When TlMn3O6 [Cm] is calculated with r2SCAN+U, the density is 5.29 g/cm³.

We ran r²SCAN on PbMgTi2O6 [R-3] (no spin) and found that its density is 5.21 g/cm³ and its cohesion energy is 5.96 eV atom⁻¹.